GeSSe, I substituting for Se in a sheet, 1 in 12 | SCAN (remark: doubtful) | E_vac − EF 5.89 eV
L12 ScPt3 (Pm-3m), (111) surface, 6.9 Å film | AM05 | E_vac − EF 4.65 eV
CuIr2 (#140), (101) face, 5.3 Å thick layer | DFT-PBEsol | E_vac − EF 5.17 eV
nickel arsenide, (11-20) film, around 7 angstroms thick, outermost nickel swapped out for iron | AM05 | E_vac − EF 4.73 eV